Calculated properties

Crystal, System, Functional, Remark, Result
SiO₂/Si₃N₄ interface, N atom (bonded to 3 Si at 1.71 to 1.78 Å; 3.2 Å from the defect's centre; 0.8 Å into the amorphous SiO2 from the interface) at an N vacancy with added Cl (charge 0; 1.9 Å into the amorphous SiO2 from the interface) in a stack, PBEsol ΔSCF on HSE06 geometries, atoms' shifts narrowly missed their lab check; one small model of the interface; atoms move off their sites; includes this model's interface dipole, core-level N 1s binding-energy shift (relative to the mean line inside the amorphous Si3N4 without the defect) 1.51 eV; initial-state part of the N 1s shift (relative to the mean line inside the amorphous Si3N4 without the defect) 1.28 eV; final-state (screening) part of the N 1s shift (relative to the mean line inside the amorphous Si3N4 without the defect) 0.23 eV
bare β-Si3N4(0001), "N atom (in C11H22HfN3; bonded to 2 C and Hf, and to Si of the surface; one of 2 alike) of reacted HfCp(NMe2)3 (split into C11H22HfN3 (on N and Si) and H (on N)), coverage 0.67 per nm²", HSE06 ΔSCF on r²SCAN+rVV10 geometries, "not checked against measurements; the surface is metastable, as it has a lower form; other products may be lower", "core-level N 1s binding-energy shift (relative to N bonded to 2 C and Hf in gaseous HfCp(NMe2)3, a mean over 3 such atoms) 1.82 eV"
(1̄11)-oriented monoclinic HfO₂ after surface hydroxylation (2.3 × 10¹⁴ terminal and 2.3 × 10¹⁴ bridging OH groups/cm²), "N atom (in C4H13N2OSn; bonded to 2 C and Sn, and to Hf of the surface) of the adsorbed product of the step O-Sn(NMe2)3* + H2O → O-Sn(NMe2)2(OH)* + HNMe2 (earlier: Sn(NMe2)4 binds at O-H and loses NMe2 as HNMe2), adsorbate coverage of 0.76 per nm²", r²SCAN ΔSCF on r²SCAN+rVV10 geometries, not checked against measurements; the product may have lower forms, core-level N 1s binding-energy shift (relative to N bonded to 2 C and Sn in gaseous Sn(NMe2)4) 0.11 eV; initial-state part of the N 1s shift (relative to N bonded to 2 C and Sn in gaseous Sn(NMe2)4) 1.35 eV; final-state (screening) part of the N 1s shift (relative to N bonded to 2 C and Sn in gaseous Sn(NMe2)4) -1.24 eV
1 ML H(fcc)/Ru(0001), "N atom (in C11H24N3Zr, which has no bond to the surface; bonded to H, 2 C and Zr) of reacted ZrCp(NMe2)3 (turned into C11H24N3Zr (with H from the slab, with no bond to the surface)), adsorbate coverage of 0.99 per nm²", RPBE ΔSCF on r²SCAN+rVV10 geometries, "not checked against measurements; other products may be lower; the hole is probably overscreened in this small cell; a charge-transfer final state, so the main line may lie higher", "core-level N 1s binding-energy shift (relative to N bonded to 2 C and Zr in gaseous ZrCp(NMe2)3, a mean over 3 such atoms, after adding the adsorbate-free surface's work function) 2.75 eV"
am-InGaZnO₄ with a surface OH concentration of 6.9 per nm², "N atom (in C11H24N3Zr; bonded to 2 C and Zr) of reacted ZrCp(NMe2)3 (turned into C11H24N3Zr (with H from the slab, on Ga and O)), adsorbate coverage of 0.86 per nm²", HSE06 ΔSCF on r²SCAN+rVV10 geometries, "not checked against measurements; one small patch, and a learned potential made the glass; the surface is metastable, as it has a lower form; other products may be lower", "core-level N 1s binding-energy shift (relative to N bonded to 2 C and Zr in gaseous ZrCp(NMe2)3, a mean over 3 such atoms) 0.63 eV"
clean α-Al₂O₃(0001) surface, "N atom (in C6H18N3Zr; bonded to 2 C and Zr) of reacted ZrCp(NMe2)3 (split into C6H18N3Zr (on Al and O) and C5H5 (on Al)), adsorbate coverage of 0.73 per nm²", PBEsol ΔSCF on r²SCAN+rVV10 geometries, not checked against measurements; other products may be lower, "core-level N 1s binding-energy shift (relative to N bonded to 2 C and Zr in gaseous ZrCp(NMe2)3, a mean over 3 such atoms) 0.16 eV"
unpassivated germanium (100) in the p(2×2) tilted-dimer structure, "N atom (in C6H18HfN3; bonded to 2 C and Hf, and to Ge of the surface) of the adsorbed product of the step Hf(NMe2)3* → Hf(NMe2)2* + NMe2* (earlier: Hf(NMe2)4 dissociates at its bond to NMe2), adsorbate coverage of 0.78 per nm²", HSE06 ΔSCF on r²SCAN+rVV10 geometries, not checked against measurements; the product may have lower forms, core-level N 1s binding-energy shift (relative to N bonded to 2 C and Hf in gaseous Hf(NMe2)4) 1.31 eV
clean β-Ga₂O₃(010) slab, "N atom (in NH2; bonded to 2 H, and to 2 Ga of the surface) of the adsorbed product of the step NH3 → NH2* + H* (NH3 dissociates at a bond to H), adsorbate coverage of 0.73 per nm²", PBEsol ΔSCF on r²SCAN+rVV10 geometries, "not checked against measurements; the surface is metastable, as it has a lower form; the product may have lower forms", core-level N 1s binding-energy shift (relative to N bonded to 3 H in gaseous NH3) -0.19 eV